[rev-vdW-DF2//r2SCAN+rVV10] clean Ru(0001) surface, full inhibitor layer of pyridine (bound by pyridine → pyridine*), 2.5 molecules per nm² in a 1.57 nm² surface cell (remark: r2SCAN+rVV10 missed its lab check on layers' densities and losses): total reaction energy of the layer divided by its number of molecules = -2.15 eV, re-adsorption reaction energy of the least strongly bound molecule = -1.90 eV
[rev-vdW-DF2] adlayer of TiCp on Al-terminated γ-TiAl(110), simulation cell of 1.37 nm² in the surface plane (remark: at best metastable in rev-vdW-DF2): work function at a coverage of 5.1 per nm² = 3.05 eV, q_Bader per adsorbate (average, 5.1 nm⁻²) = 0.05 e
[harmonic transition-state theory on rev-vdW-DF2] reaction AlH3(N(CH3)3)* → AlH3* + N(CH3)3* on Ir(111) precovered with 11.6 Al per nm², simulation cell of 1.03 nm² in the surface plane (remark: this method missed its lab check on clean surfaces' barriers; the barrier may be too high, as the path starts above the reactants' lowest state; the saddle has no imaginary mode on a rigid slab; the search may have missed a lower arrangement of the layer; may be too fast, as any rise to the separated fragments isn't counted): log10 of the reaction probability per gas-surface collision at 300 °C = 0.0
[r2SCAN+rVV10//rev-vdW-DF2] the reaction MoO2Br2* → MoO2Br* + Br* on Mo(110) precovered with 6.2 O per nm², 1.12 nm² cell (remark: the same calculation in rev-vdW-DF2 missed its lab check on clean surfaces' barriers; the layer rearranges into a higher form than its reference, and a lower one may exist; it may split as it lands): activation barrier relative to the adsorbed reactant = 0.37 eV
[PBEsol on rescaled r2SCAN geometries] Cu (Fm-3m), Cl trapped at a vacancy (remark: not checked against measurements; the small cell strains the interstitial, raising its energy): log₁₀ cv for 50% Cl trapping at 100 °C (cv in vacancies per host atom) = -51.3, log₁₀ cv for 50% Cl trapping at 400 °C (cv in vacancies per host atom) = -29.0, log₁₀ cv for 50% Cl trapping at 800 °C (cv in vacancies per host atom) = -18.7
[ωB97M-V//ωB97X-D3(BJ)] precursor complex in the gas-phase ligand metathesis of MoO2I2 with AlCl3 giving MoO2ClI and AlCl2I, calculated as a singlet (remark: not checked against measurements): relative enthalpy ΔH at 298 K (isolated reactants taken as zero) = -93.0 kJ/mol
[r²SCAN] amorphous In-Zn oxide (In:Zn = 1:1), O atom (neighbours In at 2.06 Å (which has 5 O), In at 2.14 Å (5 O), In at 2.19 Å (6 O); 3.16 Å from the defect) at an O vacancy (charge 0; the missing O was bonded to 3 In and 1 Zn; nearest metals In at 2.0 Å, In at 2.4 Å, Zn at 2.6 Å, In at 2.8 Å and Zn at 3.4 Å) (remark: such values missed their lab check; a learned potential made the glass): C_Q(¹⁷O) = 2.99 MHz, quadrupolar asymmetry = 0.34
[CCSD(T)//PBE0-D3(BJ)] gas-phase reaction SiHMe(OEt)2 → SiMe(OEt) + EtOH (remark: not checked against measurements): ΔrH(298 K) = 289.2 kJ/mol
[r²SCAN] zinc-blende SiGe, Ga-on-Si substitution next to a H interstitial defect, an ordered alloy, charge 0, Cs symmetry, atom: the defect's H, with 1 Ge and 1 Ga as neighbours (remark: nearly free or unstable along this axis, and far from harmonic): on-site force constant along the softest direction (all other atoms fixed) = 0.19 eV/Å²
[HISS] N on O's site in amorphous In-Ga oxide (In:Ga = 1:5), at an O site originally bonded to Ga at 1.84 Å, Ga at 1.84 Å, Ga at 1.92 Å (remark: a learned potential made the glass; not checked against measurements, and a related check on crystals missed; a single hole may be bound too weakly; one site in one model; includes a lasting rearrangement of the glass): (0/+) CTL below the CBM = 1.56 eV, (0/+) CTL above the VBM = 2.70 eV
[r2SCAN+rVV10] a-Al2O3 slab with 7.2 surface OH per nm², reaction O-H* + MoCl5 → O-MoCl4* + HCl at a full inhibitor layer of (dimethylamino)trimethylsilane (bound by SiMe3(NMe2) + H* → SiC3H9* + C2H7N; 2.7 per nm²), less one molecule per cell,, lateral cell area: 1.11 nm² (remark: one patch of a glass that a learned potential made; the slab has a lower form): TS bond length of the reacting H–Cl pair = 1.46 angstrom, TS bond length of the reacting Mo–O pair = 1.73 angstrom, TS bond length of the reacting O–H pair = 1.32 angstrom, TS bond length of the reacting Mo–Cl pair = 3.82 angstrom
[optB88-vdW//r2SCAN+rVV10] methylated a-SiO2 representing SiOCH, with surface densities of 2.8 nm⁻² for Si-CH3 and 1.4 nm⁻² for OH, reaction O-H* + MoCl5 → O-MoCl4* + HCl at a full inhibitor layer of (dimethylamino)trimethylsilane (bound by SiMe3(NMe2) + H* → SiC3H9* + C2H7N; 0.7 per nm²), lateral cell area: 1.45 nm² (remark: not checked against measurements; one patch of a glass that a learned potential made; the slab may have a lower form): apparent activation energy relative to the separated reactants = 1.44 eV, surface reaction barrier starting from the adsorbed state = 2.18 eV, ETS(inhibited) − ETS(uninhibited), each at its best site = 1.70 eV, energy change of reaction from isolated reactants to adsorbed products = 0.53 eV, reaction energy including product desorption, relative to the separated reactants = 0.84 eV